Calculated properties

Sb2Se2S [R-3m] by the study of doping limits (r2SCAN+rVV10, against HSE06's band edges) => n-type doping limit below the CBM 0.02 eV, Fermi-level limit for hole doping, measured upward from the top of the valence band -0.42 eV, lesser of the p-type doping limit above E_V and the n-type doping limit below E_C -0.42 eV
Ir2La4NCl [R-3m], nonmagnetic calculation by r2SCAN+D4 => density ρ 8.31 g cm⁻³, DOS at the Fermi level 0.781 per eV per atom
CeRh3 [Pm-3m] by r2SCAN => modulus of rigidity 76 GPa, Young's modulus E 200 GPa
InSc2Se4 [C2/m] by r2SCAN+rVV10 => formation energy from the elements -1.53 eV atom⁻¹